layered hexagonal Ga0.75Sc0.25N alloyed with Y (8.33% of the cation sublattice), flat layers imposed, stress-free, one quasi-random Ga32Sc12Y4N48 cell
functional: DFT-r2SCAN
remark: not checked against measurements
energy difference from the wurtzite phase, E − E_wurtzite: 229.4 meV per formula unit

initially clean m-HfO2(-111) with an adsorbed HF density of 1.5 × 10¹⁴ cm⁻², 1.31 nm² cell
functional: r2SCAN+rVV10
Q_Bader (mean) of added F bound to 1 Hf: -0.77 e
r(F-Hf), average bond length for added F atoms bonded to 1 Hf: 2.003 angstrom

amorphous oxide with a metal composition of In:Ga:Zn = 1:3:6, O atom (bonded to 4 Zn; 3.34 Å from the defect) at an O vacancy (charge 0; the missing O was bonded to 1 Ga and 3 Zn; nearest metals Ga at 1.6 Å, Zn at 1.6 Å, Zn at 1.9 Å, Zn at 2.5 Å and Zn at 3.3 Å)
functional: LAK on r2SCAN geometries
remark: such values missed their lab check; a learned potential made the glass
¹⁷O quadrupolar coupling constant C_Q: -1.04 MHz

α-cristobalite SiO2(101) with 4.9 Si-CH3 per nm², etch step (*O)3Si(CH3) + H2O(g) → (*O)3Si(OH) + CH4(g) (H2O replacing CH3), 1.63 nm² cell
functional: r2SCAN+rVV10
length of the newly formed Si–O bond in the product: 1.63 angstrom